We ran HSE06 on the magnesium yttrium cobalt carbide MgY₂CoC (P4/mmm, #123) and found that its C33 is 296.2 GPa, its C44 is 56.24 GPa and its Poisson's ratio (Voigt–Reuss–Hill average) is 0.263.